Calculated properties

[r2SCAN+U] Na2CrTiO4 (#12): density = 4.11 g/cc, energy relative to competing phases = 23 meV/atom
[r2SCAN meta-GGA] PbGeO3 (#148): density = 5.33 g/cc, energy relative to competing phases = 53 meV/atom, cohesive energy (E_coh) = 4.64 eV/atom; vs lab value: PbGeO3 (phase not stated): density = 6.54 g/cm³ (single crystal)
[r2SCAN+rVV10] AuInP2 (#20): density = 5.56 g/cc, energy relative to competing phases = 141 meV/atom, cohesive energy (E_coh) = 3.49 eV/atom
[r2SCAN meta-GGA] YRh2GeSi (#129): density = 7.82 g/cc, cohesive energy (E_coh) = 5.78 eV/atom, electronic density of states at the Fermi level N(E_F) = 0.468 per eV per atom
[r2SCAN meta-GGA] Sr2AuP (#166): density = 5.32 g/cc, energy relative to competing phases = 65 meV/atom, cohesive energy (E_coh) = 3.64 eV/atom
[r2SCAN meta-GGA] ZrOsIr4 (#123): density = 19.32 g/cc, energy relative to competing phases = 25 meV/atom, cohesive energy (E_coh) = 7.56 eV/atom, electronic density of states at the Fermi level N(E_F) = 0.52 per eV per atom
[r2SCAN meta-GGA] Zr3O (#65): density = 6.76 g/cc, cohesive energy (E_coh) = 6.49 eV/atom, electronic density of states at the Fermi level N(E_F) = 0.441 per eV per atom
[r2SCAN meta-GGA] β-V2O5: density = 3.71 g/cc, energy relative to competing phases = 24 meV/atom, cohesive energy (E_coh) = 5.81 eV/atom; vs lab value: V2O5 (Pmmn): density = 3.357 g/cm³, cohesive energy = 5.56 eV per atom
[r2SCAN meta-GGA] CaAu8 (#162): density = 16.27 g/cc, cohesive energy (E_coh) = 3.50 eV/atom, electronic density of states at the Fermi level N(E_F) = 0.29 per eV per atom
[PBE+U] CrAsO4 (P21/c): density = 5.32 g/cc
[r2SCAN meta-GGA] Mn4GeSe2 (#139): density = 4.92 g/cc, energy relative to competing phases = 46 meV/atom, cohesive energy (E_coh) = 3.69 eV/atom
[r2SCAN+U] KCaMoF5 (#47): density = 2.78 g/cc, energy relative to competing phases = 193 meV/atom
[r2SCAN+rVV10] NaVAs (P4/nmm): density = 4.34 g/cc, energy relative to competing phases = 24 meV/atom, cohesive energy (E_coh) = 3.61 eV/atom, electronic density of states at the Fermi level N(E_F) = 0.02 per eV per atom
[HSE06 hybrid DFT] La2UN2 (#164): density = 8.41 g/cc
[r2SCAN meta-GGA] Be2B2O5 (#41): density = 3.06 g/cc, cohesive energy (E_coh) = 6.49 eV/atom
[r2SCAN meta-GGA] KVO3 (#57): density = 2.93 g/cc, energy relative to competing phases = -19 meV/atom, cohesive energy (E_coh) = 5.35 eV/atom; vs lab value: density = 2.848 g/cm³ (orthorhombic, calculated from measured cell, X-ray density)
[DFT (PBEsol)] Bi2GeTeO8 (P-1): density = 8.44 g/cc
[r2SCAN+U] AgMoO2F4 (#10): density = 3.89 g/cc, energy relative to competing phases = 94 meV/atom
[r2SCAN meta-GGA] W5C4 (#166): density = 16.04 g/cc, energy relative to competing phases = 80 meV/atom, cohesive energy (E_coh) = 7.89 eV/atom, electronic density of states at the Fermi level N(E_F) = 0.24 per eV per atom
[r2SCAN+rVV10] Pb2(SO4)F2 (#15): density = 7.11 g/cc, energy relative to competing phases = -2 meV/atom, cohesive energy (E_coh) = 4.45 eV/atom; vs lab value: density = 6.96 g/cm³ (grandreefite, single crystal, calculated from X-ray cell)
[DFT (PBE)] Sr3Nb2O8 (#166): density = 4.56 g/cc, energy relative to competing phases = 30 meV/atom, cohesive energy (E_coh) = 6.27 eV/atom
[DFT (PBE)] TiZn2 (P63/mmc): density = 6.53 g/cc, energy relative to competing phases = -3 meV/atom, cohesive energy (E_coh) = 2.70 eV/atom, electronic density of states at the Fermi level N(E_F) = 0.60 per eV per atom
[r2SCAN meta-GGA] BaHgS2 (#26): density = 5.87 g/cc, energy relative to competing phases = -31 meV/atom, cohesive energy (E_coh) = 3.49 eV/atom; vs lab value: density = 5.92 g/cm³ (measured density)
[r2SCAN meta-GGA] La3NiAs5 (P63/mcm): density = 6.86 g/cc, energy relative to competing phases = 202 meV/atom, cohesive energy (E_coh) = 4.54 eV/atom, electronic density of states at the Fermi level N(E_F) = 0.38 per eV per atom
[DFT (PBE)] TbBi2O4Br (#123): density = 8.29 g/cc, energy relative to competing phases = -58 meV/atom
[r2SCAN+rVV10] TlReOCl5 (#5): density = 5.05 g/cc, cohesive energy (E_coh) = 3.59 eV/atom
[r2SCAN meta-GGA] Rb2AlTi2BO8 (#143): density = 3.25 g/cc, energy relative to competing phases = 45 meV/atom, cohesive energy (E_coh) = 6.02 eV/atom
[rev-vdW-DF2] TlInSe2 (#8): density = 6.43 g/cc, energy relative to competing phases = 43 meV/atom; vs lab value: TlInSe2 (tetragonal, I4/mcm): density = 7.18 g/cm³ (single crystal, 293 K)
[r2SCAN+rVV10] CsAgF2 (I4/mcm): density = 5.53 g/cc, energy relative to competing phases = 50 meV/atom, cohesive energy (E_coh) = 3.46 eV/atom
[r2SCAN+D4] LuAgOTe (P4bm): density = 9.05 g/cc, energy relative to competing phases = 58 meV/atom
[r2SCAN+U+rVV10] MgCoWCl7 (C2/m): density = 3.78 g/cc, energy relative to competing phases = 17 meV/atom
[r2SCAN meta-GGA] LaMn6SiO12 (#148): density = 5.63 g/cc, energy relative to competing phases = 62 meV/atom, cohesive energy (E_coh) = 5.51 eV/atom, electronic density of states at the Fermi level N(E_F) = 0.03 per eV per atom